Simulation summary

Within BEEF-vdW, a neutral Cd-site vacancy (next to 3 S and 1 Se) in Cd5ZnS4Se2 (space group Pmm2) (24-atom cell, from the pure elements) (remark: doubtful: it includes the strain energy of another functional's geometry) is found to have a formation enthalpy of 3.50 eV.

Neutral interstitial Pb in Ba3Ti2PbO9 (space group P-3m1) (30-atom cell, from the pure elements) was studied in SOGGA (remark: doubtful: it includes the strain energy of another functional's geometry), where its formation enthalpy equals 5.15 eV.

A neutral Br-site vacancy in Li2HfBr6 (space group P-31m) (27-atom cell, from the pure elements) was studied in SevenNet-0+D3(BJ) (machine-learned potential), where its formation enthalpy equals 2.49 eV.

Within HSE06, a neutral Si-on-Mo antisite in VW2MoSi8 (space group P4/mmm) (48-atom cell, from the pure elements) (remark: doubtful: it includes the strain energy of another functional's geometry) is found to have a formation enthalpy of 5.91 eV.

A neutral Pd-site vacancy (site 4 of 4) in YNb2Pd9 (space group I4/mmm) (24-atom cell, from the pure elements) was studied in HSE06 (remark: doubtful: it includes the strain energy of another functional's geometry), where its formation enthalpy equals 2.28 eV.

Within r²SCAN, a neutral Ni-on-Pt antisite (site 1 of 3) in Pt3PdNi7 (space group P1) (33-atom cell, from the pure elements) is found to have a formation enthalpy of 0.37 eV.

Neutral interstitial Ag in MgY2Ag (space group Fm-3m) (32-atom cell, from the pure elements) was studied in BEEF-vdW (remark: doubtful: it includes the strain energy of another functional's geometry), where its formation enthalpy equals 1.22 eV.

A neutral As-on-P antisite in Ga4P2AsSb (space group P-4m2) (32-atom cell, from the pure elements) was studied in LDA (remark: doubtful: it includes the strain energy of another functional's geometry), where its formation enthalpy equals 0.04 eV.

A neutral Zn-on-S antisite (next to 3 Cr and 1 Zn) in Cr4ZnGaS8 (space group I-4m2) (28-atom cell, from the pure elements) was studied in PBEsol, where its formation enthalpy equals 3.62 eV.

A neutral Au-site vacancy (next to 4 Au, 3 Cu and 5 Pd) in Pd3Au4Cu (space group C2/m) (32-atom cell, from the pure elements) was studied in SCAN+rVV10 (remark: doubtful: it includes the strain energy of another functional's geometry), where its formation enthalpy equals 1.62 eV.

A neutral As-site vacancy (site 2 of 2) in In2Al2NAs3 (space group Amm2) (32-atom cell, from the pure elements) was studied in r²SCAN, where its formation enthalpy equals 1.27 eV.

Within PBEsol, a neutral La-site vacancy in CaLaIr (space group Pnma) (24-atom cell, from the pure elements) is found to have a formation enthalpy of 2.52 eV.

A neutral Pt vacancy (site 4 of 5) in MoFePt14 (space group P4/mmm) (32-atom cell, from the pure elements) was studied in HSE06 (remark: doubtful: it includes the strain energy of another functional's geometry), where its formation enthalpy equals 1.56 eV.

Within SevenNet-0 (machine-learned potential), a neutral Au-site vacancy in Nb6NiAu (space group Pm-3) (32-atom cell, from the pure elements) is found to have a formation enthalpy of 2.64 eV.

A neutral Br-on-Cl antisite in Tl2SeCl2Br4 (space group I4/m) (36-atom cell, from the pure elements) was studied in PET-OMat-S (machine-learned potential), where its formation enthalpy equals 0.34 eV.

The neutral H interstitial in La2ZnGe (space group Fm-3m) (32-atom cell, from the pure elements) was studied in PBEsol, where its formation enthalpy equals -0.19 eV.

A neutral H interstitial in BaZrSiO5 (space group C2/c) (32-atom cell, from the pure elements) was studied in r²SCAN, where its formation enthalpy equals 2.51 eV.

A neutral Sn-site vacancy in Pd6Sn2Te (space group P-62m) (27-atom cell, from the pure elements) was studied in PBEsol (remark: doubtful), where its formation enthalpy equals 2.32 eV.

A neutral Se-site vacancy in Pb2SnSe2Te (space group P-3m1) (24-atom cell, from the pure elements) was studied in MS2 (remark: doubtful: it includes the strain energy of another functional's geometry), where its formation enthalpy equals 2.27 eV.

Within SG4, a neutral Au-on-Ag antisite (site 3 of 7) in Au3Ag7In2 (space group P3m1) (48-atom cell, from the pure elements) (remark: doubtful: it includes the strain energy of another functional's geometry) is found to have a formation enthalpy of -0.13 eV.

A neutral Au vacancy (next to 1 Au, 12 Ni and 3 Sc) in ScNi8Au3 (space group R3m) (36-atom cell, from the pure elements) was studied in r2SCAN+rVV10 (remark: doubtful: it includes the strain energy of another functional's geometry), where its formation enthalpy equals 2.31 eV.

Within MS-B86bl, a neutral Ta vacancy in Zr3Ta2Ge3 (space group P63/mcm) (32-atom cell, from the pure elements) (remark: doubtful: it includes the strain energy of another functional's geometry) is found to have a formation enthalpy of 1.99 eV.

Within BEEF-vdW, a neutral Mn-on-W antisite in WMnFeAl (space group F-43m) (32-atom cell, from the pure elements) (remark: doubtful: it includes the strain energy of another functional's geometry) is found to have a formation enthalpy of 0.60 eV.

A neutral S vacancy (next to 4 Cd and 2 Mg) in Mg2Cd2S3Se (space group Cmmm) (32-atom cell, from the pure elements) was studied in LDA (remark: doubtful: it includes the strain energy of another functional's geometry), where its formation enthalpy equals 2.65 eV.

Within HSE06, a neutral Sc-site vacancy (6-fold site) in Sc2RhGeSi (space group C2/m) (30-atom cell, from the pure elements) (remark: doubtful: it includes the strain energy of another functional's geometry) is found to have a formation enthalpy of 3.30 eV.

Within PET-OMat-S (machine-learned potential), a neutral Ca-site vacancy in Ca2RhPd (space group Fm-3m) (32-atom cell, from the pure elements) is found to have a formation enthalpy of 2.94 eV.

Neutral interstitial Co in LaCoNi (space group P-6m2) (24-atom cell, from the pure elements) was studied in MACE-MPA-0 (machine-learned potential), where its formation enthalpy equals 1.52 eV.

Within PBEsol, a neutral Ta-site vacancy in M'-type LuTaO4 (24-atom cell, from the pure elements) is found to have a formation enthalpy of 17.37 eV.

Within rVV10, a neutral H-site vacancy in Cu2PtC6N8H6 (space group P-3m1) (69-atom cell, from the pure elements) is found to have a formation enthalpy of 1.95 eV.

A neutral Cu vacancy in Ba4IrCuZn2 (space group P-6m2) (32-atom cell, from the pure elements) was studied in PBEsol, where its formation enthalpy equals 0.57 eV.

A neutral C vacancy (next to 3 Nb and 3 Ta) in Ta5Nb3C4 (space group Cm) (36-atom cell, from the pure elements) was studied in PBEsol, where its formation enthalpy equals 3.10 eV.

Within PBEsol, a neutral Te-site vacancy (site 1 of 6) in a sheet of BiIn2SbTe6 (20-atom cell, from the pure elements) is found to have a formation enthalpy of 1.10 eV.